Computed values

Crystal  Space group  System  Theory  Remark  Work function [eV]
hexagonal Mg2Sc(10-10) surface  P6_3/mmc  5.5 Å thick  PBEsol  -  3.55
HgGeSb2  R3m  (11-20) surface, 9.0 Å film  LDA  doubtful  4.58
hexagonal TaNbC2(11-20) surface  P-6m2  7.6 Å thick  RPBE  -  3.32
Nb  -  (110) film, about 9 Å thick  PBE  -  4.51
monoclinic PtCu3(010) surface  C2/m  4.1 Å thick  PBEsol  -  4.82
tetragonal TiNbO4(100) surface  I-4m2  5.9 Å thick  PBEsol  -  3.49
orthorhombic FeNi3B4(010) surface  Amm2  5.7 Å thick  PBEsol  -  5.00
Sn4Te5SSe2  -  2D sheet  PBE  doubtful  4.93
α-SrSi2(001) surface  -  8.2 Å thick  SCAN  -  3.59
monoclinic AuAl(100) surface  P2_1/m  19.1 Å thick  PBE+D3(BJ)  -  4.37
PtNi3  -  (111) surface slab, t ≈ 8 Å, outermost Pt atoms replaced with Fe  PBE  -  5.00
orthorhombic HfZr5Au2Ag(100) surface  Fmm2  4.6 Å thick  LDA  -  3.49